ScZrTiTaO8 [I-4] by r2SCAN meta-GGA (remark: doubtful: it includes the strain energy of another functional's geometry) -> energy of mixing ΔE_mix (reference states: ScTi2TaO8 and ScZr2TaO8, both in space group I-4) 21.57 meV per atom